DFT results

formula, space group, case, functional, remark, surface energy [J/m^2], experimental value
rhombohedral Y2Ni2SiTe, #160, "(11-20)-oriented surface, 8.6 Å film", PET-OMat-S+D3(BJ) (machine-learned potential), -, 1.53, -
rhombohedral yttrium oxide, #167, "(0001)-oriented surface, 7.6 Å film", r2SCAN+rVV10, -, 1.73, "Y2O3 (cubic, Ia-3): mean surface energy 1.66 J/m² (surface enthalpy)"
orthorhombic zinc silicate, #55, "(010)-oriented surface, 14.1 Å film", PBEsol, -, 1.01, -
monoclinic WMoIn2As2, #12, "(100)-oriented surface, 9.3 Å film", optB86b-vdW, doubtful: it includes the strain energy of another functional's geometry, 0.44, -
MgZnTe2, R3m, "(11-20) surface, 6.6 Å film", PBEsol, -, 0.35, -
PdNiSi2, P21, "(100) surface, 13.6 Å film", PBE, -, 0.82, -
monoclinic Ag2CuSn, #11, "(010)-oriented surface, 9.1 Å film", r2SCAN, -, 0.74, -
hexagonal potassium phosphide, #194, "(0001)-oriented surface, 5.1 Å film", PW91, doubtful: it includes the strain energy of another functional's geometry, 0.21, -
orthorhombic MoReS2Te2, #44, "(110)-oriented surface, 10.1 Å film", r2SCAN, doubtful: it includes the strain energy of another functional's geometry, 0.45, -
C11b molybdenum disilicide, -, "(001)-oriented surface, 7.9 Å film", PET-OMat-S (machine-learned potential), -, 2.11, -
hexagonal close-packed zinc, -, "(0001)-oriented surface, 7.4 Å film", PBEsol, doubtful: it includes the strain energy of another functional's geometry, 0.64, "surface energy 0.575 J/m² (hcp, single crystal, (0001) face, cleavage)"
TaNSe, P21/c, "(010) surface, 11.5 Å film", PET-OMat-S (machine-learned potential), -, 0.50, -
cubic AgPdAl2, #225, "(110)-oriented surface, 6.6 Å film", PBE, -, 0.85, -
L12 AuPd3, -, "(111)-oriented surface, 6.8 Å film", PBE, doubtful: it includes the strain energy of another functional's geometry, 1.16, -
tetragonal cupric oxide, #131, "(101)-oriented surface, 7.7 Å film", PBE, -, 0.61, -
In2GaAl2As5, R3m, "(11-20) surface, 6.3 Å film", LDA, doubtful: it includes the strain energy of another functional's geometry, 0.77, -